Calculations on HoIrGe [Pnma] with DFT-r2SCAN yield a shear modulus of 72 GPa and a tensile modulus of 187 GPa.
Calculations on a neutral Cd vacancy defect in Cd7I12 [P2/m] with r²SCAN+rVV10 yield a change in total supercell magnetisation on introducing a vacancy of 0.00 Bohr magnetons.
Calculations on the TbPdTl(30-32) surface [P-62m] with DFT-r2SCAN yield an E_surf of 1.06 J m⁻².
Calculations on the calcium ferrite-type CaAl2O4(100) surface [Pnma] with DFT-r2SCAN yield an E_surf of 1.45 J m⁻².
Calculations on the (101) surface of CaCu5V2O12 [P2] with DFT-r2SCAN (remark: perhaps lowered by a distortion) yield an E_surf of 0.68 J m⁻².
With rev-vdW-DF2, we obtain for TlGa8Br8Cl7 [P1] a magnetic moment of 0.00 μB/atom.
With DFT-r2SCAN, we obtain for Pb3SnO5 [Pmc2_1] a magnetic moment of 0.00 μB/atom.
With DFT-HSE06, we obtain for CsNbO3 [Fd-3m] a computed Eg (direct) of 4.36 eV.
With r²SCAN with independent particles and HSE06's gap, at long wavelengths, we obtain for LaMgBePN4 [P1] (gap: HSE06, wavelength: 589, thickness: 500) a zero-frequency IPA refractive index n(0) of 2.24 and an independent-particle birefringence Δn in the long-wavelength limit of 0.068.
Calculations on the Zr3TaN2(332) surface [Cmcm] with DFT-r2SCAN yield an E_surf of 2.46 J m⁻².
Calculations on Ca4Ga6O13 [I-43m] with DFT-HSE06 yield a magnetic moment of 0.00 μB/atom.
Calculations on Ba24Zr3RuO31S [P4mm] with DFT-r2SCAN yield a bulk modulus B of 75 GPa.
Calculations on AgCuHgSnS4 [I-4] with DFT-r2SCAN yield a shear modulus of 19 GPa and a tensile modulus of 51 GPa.
With DFT-r2SCAN, we obtain for Ti5Hg2Al4 [I4/mmm] a density of 6.66 g/cm3, a decomposition energy (negative if stable) of 26 meV/atom, a cohesive energy of 3.84 eV per atom and a density of states at the Fermi level of 0.68 per eV per atom.
With r²SCAN, with faces that a learned potential relaxed and DFT didn't, we obtain for Hf5BN3 [P3m1] (face: (1 0 4)) an energy of formation of a 5 nm nanocrystal based on surface slabs optimised with an ML potential instead of DFT of -1.226 eV per atom.
With DFT-r2SCAN, we obtain for the (10-11) surface of Hf9Mo4P [P63/mmc] a work function Φ of 3.85 eV.